Calculations on Ta$_{3}$Hf$_{2}$C$_{5}$ (space group Cm) with PW91 (remark: doubtful: it includes the strain energy of another functional's geometry) yield an E$_{form}$ of -0.22 eV per atom. With DFT (LDA), we obtain for a sheet of Mo2Te3S (space group Cm) (3 layers) (remark: doubtful) an E$_{vac}$ − E$_{VBM}$ of 4.24 eV. Calculations on a neutral Te vacancy in Mo2S2SeTe (space group P3m1) (24-atom cell) with MS2 yield a calculated occupied-unoccupied gap of 0.000 eV. Calculations on GaIn$_{2}$PAs$_{2}$ (1 0 0) (space group I-4m2) (film 4.2 angstroms in thickness) with DFT (PBE) yield an E$_{vac}$ − E$_{VBM}$ of 5.13 eV. With DFT (PBEsol), we obtain for orthorhombic MgSiN$_{2}$ (1 0 0) (film 5.3 angstroms in thickness) an average distance from each atom to its closest neighbor of 1.745 angstrom, a distance between the top and bottom atomic planes of the slab of 3.500 angstrom and a closest atom–atom distance of 1.652 angstrom. With DFT (LDA), we obtain for Ge$_{2}$BiSbTe$_{5}$ (0 1 0) (space group Cm) (film 12.1 angstroms in thickness) a calculated lowest direct bandgap of 0.664 eV. With DFT (LDA), we obtain for the (110) surface of CoAgAl2 (space group P4/mmm) (6.1 Å film) a net magnetization of 0.05 μB per atom. With DFT (LDA), we obtain for the (0 0 1) facet of Na$_{2}$SO$_{4}$ (V) (film 6.2 angstroms in thickness) an EA of 2.82 eV. With DFT (PBE), we obtain for Al3InP2Sb2 (space group Cm) an E$_{form}$ of -0.29 eV per atom. Calculations on TiTaSi$_{4}$ (space group F222) with DFT (PBE) yield a density of states N(E) averaged over approximately E$_{F}$ ± 0.2 eV of 0.251 states/eV per atom. With DFT (PBEsol), we obtain for Hf$_{4}$NbC$_{3}$N$_{2}$ (0 1 0) (space group Imm2) (film 6.8 angstroms in thickness) (remark: doubtful) a density of states N(E) averaged over approximately E$_{F}$ ± 0.2 eV of 0.226 states/eV per atom. With DFT (PBE), we obtain for HfTiN (1 0 0) (space group Cmmm) (film 10.4 angstroms in thickness) a specific surface energy of 2.22 J/m2.